Calculated properties

compound, symmetry, system, functional, remark, result
SiGe (F-43m) with V on 1.56% of the Ge sites (3.7×10²⁰ cm⁻³), -, "ordered alloy, periodic array of neutral dopants, at the undoped r2SCAN lattice, no spin-orbit coupling", LAK on r2SCAN geometries, not checked against measurements, atom-projected weight of V at the conduction band edge EC 8.4 %; difference in conduction band edge energy between spin channels (minority minus majority) -0.030 eV
unpassivated Ge(100) reconstructed into asymmetric dimers with p(2×2) periodicity, -, "band of the symmetric C-H stretch of CH3 bonded to C (4 modes per cell) at the reacting site after the step Hf(NEtMe)4 → Hf(NEtMe)3* + NEtMe*, simulation cell of 1.3 nm²", r2SCAN+rVV10, the product may have lower forms, minimum harmonic wavenumber among the band's modes 2985 cm-1; ν̃_harm of the band's highest-wavenumber component 3016 cm-1
As_Al substitutional defect near the Al2O3/In0.5Ga0.5As(001) interface (cation-terminated In0.5Ga0.5As face), -, "1.5 Å into the amorphous Al2O3 from interface 1, the upper cation-terminated (001) face of In0.5Ga0.5As against Al2O3, at a site bonded to 4 O", DFT-HSE06, one site in one model; one charge is only metastable; includes a wider rearrangement of the stack; not converged with the cell's size; this method missed its lab check; includes rebonding, vertical charge transition level above the In0.5Ga0.5As VBM (charge -2 → -1) 1.03 eV; ionic relaxation energy in charge state -1 after a vertical transition from charge state -2 0.50 eV; mass-weighted structural difference between the equilibrium geometries in charge states -1 and -2 4.6 amu^½ Å
OH-terminated α-Al2O3(1-102) with 4.1 terminal OH nm⁻² and 4.1 bridging OH nm⁻², -, "band of the antisymmetric C-H stretch of CH3 bonded to Si (6 modes per cell) at the reacting site after the step O-H* + SiMe3(NMe2) → O-SiMe3* + HNMe2, simulation cell of 1.2 nm²", r2SCAN+rVV10, such values missed their lab check in r2SCAN+rVV10; the product may have lower forms, intensity-weighted mean harmonic frequency 3076 cm-1; 0→1 transition wavenumber (Morse oscillator estimate) 2948 cm-1; harmonic wavenumber with deuterium substituted for hydrogen 2274 cm-1
HfSiO4, I41/amd, "complex formed by interstitial H and Si on the Hf site, charge 0, spin 1/2, about C1 symmetry, nucleus: H with 1 O at 0.98 Å, part of the defect, 2.31 Å from the atom with the most spin", DD-PBE0 on HSE06 geometries, this charge is never the stable one, ¹H isotropic hyperfine coupling constant -9.90 MHz; axial component b of the ¹H hyperfine tensor (with A∥ = a + 2b) 12.7 MHz; integrated spin magnetization in the atom's Voronoi volume 0.099 electrons
Si0.5Ge0.5(100)-(2×1) slab with every dimer atom bonded to a single Cl, -, "etch step (*Si)2SiCl2 + Cl(g) → (*Si)SiCl3 + *Si• (Cl• breaking the Si-Si back bond; once the site has reacted with 1 Cl2), Si site with starting neighbours Cl 2.04 Å, Cl 2.06 Å, Si 2.33 Å, Si 2.34 Å, cell area 1.22 nm²", r2SCAN+rVV10, not checked against measurements; includes the strain of a crowded layer; one random arrangement of the alloy; without the halogen atom's spin-orbit coupling, ΔE_ads before reaction (negative if bound) -0.43 eV
Co, P63/mmc, "free-standing 1.19 nm thick (0001) film, 6 atomic layers, with 9.6 N atoms/nm² adsorbed in an ordered layer on the top face, 300 K, current along [1-100]", DFT-PBEsol, not checked against measurements, ballistic conductance per unit width at E − EF = -0.2 eV 15.4 G₀/nm; ballistic conductance per unit width at E − EF = -0.1 eV 15.8 G₀/nm; ballistic conductance per unit width at E − EF = +0.1 eV 16.1 G₀/nm; ballistic conductance per unit width at E − EF = +0.2 eV 16.2 G₀/nm
amorphous Ga2O3 (a-Ga2O3), -, "O atom (bonded to 3 Ga; 3.48 Å from the defect) at interstitial H (charge -1; as H on metal; nearest metals Ga at 1.5 Å, Ga at 2.2 Å, Ga at 2.7 Å, Ga at 2.8 Å and Ga at 2.9 Å)", LAK on r2SCAN geometries, such values missed their lab check; a learned potential made the glass; usually not the lowest form at this charge, electric quadrupole coupling constant C_Q of the O-17 nucleus 5.04 MHz
"HF-modified H-Si(110) (originally one H on each top Si, 4.8 HF/nm² added)", -, "recoil ejection of H from the surface, H atom 0.05 Å below the topmost atom, with 1 H-Si bond to the surface, recoil along the outward surface normal, 1.25 nm² cell, 0 K", DFT-r2SCAN, on a coarse k-mesh that may miss the band edges, calculated band-gap energy of the slab before the impulse is applied 2.22 eV
monolayer of MoS2 with S replaced by F at 1.4 per nm², -, "recoil ejection of MoF from the surface, collective outward surface-normal recoil of 15.72 eV on MoF with its co-shared ligands, 5 Mo-S and 2 F-Mo substrate bonds, Mo 1.58 Å below the highest atom, 1.40 nm² cell, 0 K, one trajectory", r2SCAN molecular dynamics, -, maximum restoring force on MoF 11.65 eV/Å; outward z-displacement of MoF at the point of maximum force 0.68 Å; ejection angle from the surface normal as the MoF clears the surface 51 deg; in-plane COM kinetic energy of the outgoing MoF as it escapes the surface 0.64 eV; KE_rot + KE_vib of MoF as it clears the surface 0.20 eV; total kinetic energy of the slab atoms at the moment the MoF comes clear 2.08 eV
monoclinic HfO2, P21/c, "complex formed by a La-for-Hf substitution and a C-for-O substitution, O site, CN = 4 (Hf), d_avg = 2.20 Å, M = 0 μB (q = -1), 1 μB (q = -2), metastable at q = -1", DD-r2SCAN, "a lower electronic state was found; the host also self-traps holes; such barriers missed their lab check, and real ones can be far lower", "classical thermal barrier for hole capture from the 1D configuration-coordinate model, starting charge state -2 1.45 eV; activation barrier for capture of a hole at charge -2, Marcus model 1.28 eV"
hydroxylated (101) face of α-cristobalite SiO2 with 4.9 OH nm⁻² present as single silanols, -, "band of the O-H stretch of OH bonded to Hf and Si (one mode per cell) at the reacting site before the step O-Hf(OMe)3* + H2O → O-Hf(OH)(OMe)2* + MeOH (earlier: Hf(OMe)4 monomer binds at O-H and loses OMe as MeOH), simulation cell of 1.6 nm²", r2SCAN+rVV10, -, mean bond length ⟨r⟩ of the stretching bonds 0.969 Å; Cartesian spring constant between the bonded atoms along the internuclear axis 46.0 eV/Å²
free-standing (100) slab of polar orthorhombic (Pca21) Hf0.5Zr0.5O2 with 6 cation layers, -, "polarization along c, Hf and Zr in alternating planes, 1×2 cell, clean surfaces, 2 Sm substituting for Hf and 1 O vacancy per 51 Å² cell, dopants in the central layers", one-shot HSE06 on r2SCAN+rVV10 orbitals and geometries, not checked against measurements; the doped film is only metastable; the k-mesh can miss a band edge; 4f levels left out, ionisation potential at the surface with the higher vacuum level before doping 8.15 eV; ionisation energy at the face with the lower vacuum level before doping 8.42 eV; electron affinity at the face with the higher vacuum level before doping 3.07 eV; EA at the face with the lower vacuum level prior to doping 3.33 eV; calculated electronic band gap (counting any surface states) 5.09 eV
the reaction Ti(N(CH3)2)2Cl2* → Ti(CH3NCH2)(N(CH3)2)Cl2* + H* on Al-terminated Al3Ti(110) precovered with 7.1 CH3 per nm², -, 1.4 nm² cell, r2SCAN+rVV10//rev-vdW-DF2, the same calculation in rev-vdW-DF2 missed its lab check on clean surfaces' barriers; an adsorbed state may be short-lived; the layer has a lower arrangement that the search missed; the program warned about an electronic state; the search may have missed a lower arrangement of the layer; the layer is metastable, "forward barrier Ea,fwd, referenced to the adsorbed reactant 1.94 eV"
interstitial O near the interface of amorphous HfO2 on monolayer WS2, -, "0.1 Å into the monolayer WS2 from interface 1, bonded to 1 S at charge 0, bonded to 1 H + 1 Hf at charge -2", HSE06+D3(BJ), one site in one model; the defect moves or rebonds away from this site; this method missed its lab check, "trap level Et(0/-2) measured from EV of the WS2 monolayer 1.12 eV; EC − ε(0/-2) for monolayer WS2 0.95 eV; ε(0/-2) − E_VBM, a-HfO2 2.38 eV; CTL (0/-2) depth below the a-HfO2 CBM 3.18 eV"
pre-reaction complex of the gas-phase protolysis TaF5 + PH3 → Ta(PH2)F4 + HF, -, total electron spin 0, ωB97X-D3(BJ), -, r(Ta–F) of the scissile bond 1.89 Å; bond order (Mayer) of the Ta–F bond broken on going from reactants to products 1.01; r(H–P) of the scissile bond 1.41 Å; bond order (Mayer) of the H–P bond broken on going from reactants to products 0.96; Ta–P distance (bond formed in the reaction) 2.74 Å; bond order (Mayer) of the Ta–P bond formed on going from reactants to products 0.45
nitrided SiO2 on Si(001), -, added Cl atom (bonded to 1 Si at 2.00 Å; 5.1 Å into the amorphous SiO2 from the interface) at a Si dangling bond (backed by three O) with added Cl (charge 0; 5.7 Å into the amorphous SiO2 from the interface) in a stack, HSE06 ΔSCF, atoms' shifts narrowly missed their lab check; one small model of the interface, "Cl 2p3/2 BE (vs. Si VBM, calibrated to one measured peak) 199.46 eV"
elementary step SiH3CH3* → SiH2CH3* + H* on the Si termination of TaSi2(10-12) at 17.7 nm⁻² Ta precoverage, -, A = 1.53 nm², harmonic transition-state theory on RPBE//rev-vdW-DF2, the layer has a lower arrangement that the search missed; further bonds break past the saddle, log10 of the reactive sticking coefficient at 300 °C 0.0
amorphous ternary oxide containing gallium and zinc in a mole ratio of 1 to 5, -, "Zn atom (bonded to 4 O at 1.95 to 2.00 Å), defect-free, melt-quenched sample 7", r2SCAN with semicore states, such values missed their lab check; a learned potential made the glass, zinc-67 quadrupolar coupling C_Q -15.6 MHz
amorphous indium gallium zinc oxide with an atomic ratio of In:Ga:Zn = 2:1:3, -, "Zn atom (bonded to 4 O at 1.97 to 2.02 Å), defect-free, melt-quenched sample 5", LAK on r2SCAN geometries, "such values missed their lab check; a learned potential made the glass; the sign means little, as η is near 1", zinc-67 quadrupolar coupling C_Q 12.1 MHz
(110) surface of NiF2, -, "reaction Ni* + 2 F* + 2 H2(g) → Ni vacancy + NiH2(g) + 2 HF(g) at a top Ni atom (originally bonded to 5 F), cell area 1.20 nm²", HSE06-D3(BJ)//r2SCAN+rVV10, r2SCAN+rVV10 missed its lab check on which materials etch; another spin state is close in energy, net reaction energy per atom removed 6.82 eV
Ru at the Σ13 (320)[001] symmetric tilt grain boundary in fcc Cu, -, one solute atom per 0.69 nm², DFT-r2SCAN, not checked against measurements, "segregation energy to the free surface, referenced to a substitutional solute in bulk Cu, without solute migration to another surface site after cleavage (negative favours segregation) 0.71 eV"
Mo(C6H6)2* → Mo(C6H6)* + C6H6* on tetragonal MoSi2(112) (Si-terminated) with 4.8 CH3/nm² preadsorbed, -, A = 1.65 nm², harmonic transition-state theory on r2SCAN+rVV10//rev-vdW-DF2, "the same calculation in rev-vdW-DF2 missed its lab check on clean surfaces' barriers; the barrier may be too high, as the path starts above the reactants' lowest state; the layer rearranges into a higher form than its reference, and a lower one may exist; the path may rise further; only an estimate, as no saddle converged; may be too fast, as any rise to the separated fragments isn't counted", "decadic logarithm of the forward rate coefficient in s⁻¹ at 200 °C 1.7; decadic logarithm of the forward rate coefficient in s⁻¹ at 300 °C 3.4; decadic logarithm of the forward rate coefficient in s⁻¹ at 400 °C 4.6; log10 of the reactive uptake coefficient at 300 °C, excluding site blocking by the layer -8.2"
"titanium-doped Hf0.75Zr0.25O2, orthorhombic, space group Pbcn (No. 60), 6.25% cation-site doping", -, "zero pressure, one Hf23Zr7Ti2O64 SQS", DFT (LDA), not checked against measurements, total energy relative to the ferroelectric orthorhombic phase (Pca21) 109.3 meV per formula unit
the reaction AlI* → Al* + I* on Al-terminated Ni2Al3(10-11), -, -, rev-vdW-DF2, this method missed its lab check, "forward barrier Ea,fwd, referenced to the adsorbed reactant 0.16 eV; transition-state energy referenced to the vapor-phase reactant -2.17 eV"
CHOH adsorbed on Mo(321) precovered with 5.4 I per nm², -, 1.11 nm² cell, optB88-vdW//rev-vdW-DF2, the same calculation in rev-vdW-DF2 missed its lab check on clean surfaces, "formation energy (gas-phase references: CH4, H2O, H2) 1.77 eV; change in adsorbate binding energy from the clean surface (positive = weakened, negative = strengthened) 0.84 eV"
SiH3Cl* dissociating to SiH3* + Cl* on Co/Si-terminated CoSi(100) at 0.6 iPr-dad/nm², -, "1.56 nm² cell, iPr-dad: 1,4-diisopropyl-1,4-diazabutadiene", r2SCAN+rVV10//rev-vdW-DF2, not checked against measurements; it may split as it lands; the energy of spin polarization is rev-vdW-DF2's; the slab's lower magnetic state isn't used, ΔE of reaction with adsorbates at infinite separation -0.31 eV
In vacancy near the interface of In0.5Ga0.5As strained in-plane to the InP(001) lattice, -, "d = 6.7 Å from interface 1 into InP, NN: 4 P", DFT-HSE06, one site in one model; the defect moves or rebonds away from this site, "total spin magnetic moment (q = +3) 0.00 μB; d_min(P–P) across the vacancy, q = +3 2.27 Å"
fluorinated ZnO(10-10) (wurtzite) with an F coverage of 11.9 nm⁻², -, "etch step *ZnF + *O + HF(g) + HF(g) → *ZnF-F + *O-H + HF(g), where F is shared with Zn and Zn (HF splitting its H-F bond over ZnF and O, with a second HF as the proton's relay), site Zn initially bonded to O (1.88 Å), O (1.93 Å), O (1.99 Å) and F (2.05 Å), 1.34 nm² cell", r2SCAN+rVV10, "the surface is metastable, as it has a lower form", zero-point correction ΔE_ZPE to the adsorption energy of the co-adsorbed reactant pair 0.16 eV; ZPE contribution to the overall reaction energy (reactants and products both separated) 0.10 eV
HfZrO4, Cmmm, "Mn-for-Zr substitution, chemical potentials referenced to the elemental phases", rev-vdW-DF2 with HSE06 band edges, not checked against measurements, formation energy with the Fermi level at midgap 5.82 eV; stable charge state q at midgap EF -1 e
rutile TiO2, P42/mnm, "Cr-for-Ti substitution, charge 0, spin 1, about C2 symmetry, nucleus: Cr with 6 O at 1.76 to 2.08 Å, part of the defect and with the most spin", PBEsol on HSE06 geometries, not checked against measurements, nuclear quadrupole coupling e²qQ/h of ⁵³Cr 25.3 MHz
cubic BN, -, "complex formed by a vacant B site and a Be-for-B substitution, minimum-energy configuration at every charge state", DFT-r2SCAN, the spin is unsure; not checked against measurements, "algebraically smallest eigenvalue of Pij, the elastic dipole tensor, in the 0 charge state (positive if the crystal expands) 5.1 eV; second-largest principal component of the elastic dipole tensor for charge state 0 (positive if the defect expands the lattice) 13.4 eV; P1 in the 0 charge state (elastic dipole principal values ordered P1 ≥ P2 ≥ P3, positive for dilatation of the crystal) 13.7 eV"